DFT results

formula; symmetry; case; method; result
LiGeNbO5; No. 14; -; r2SCAN+rVV10; "modulus of rigidity 49 GPa; Young's modulus 126 GPa"
(10-14)-oriented Y2CoIrH12 surface; No. 166; no spin; DFT-r2SCAN; ionisation energy 6.3 eV
Ba2SrLaZr2Ti2N8; No. 99; -; r2SCAN+rVV10; "crystal density 5.79 g/cm3; energy above the lowest-energy combination of other phases 82 meV/atom; atomization energy per atom 6.02 eV per atom; electronic DOS g(EF) 0.24 per eV per atom"
SrLa2B15H2; No. 139; wavelength: 633, thickness: 10; PBEsol, from the optical spectrum; plasma frequency of the conduction electrons 3.84 eV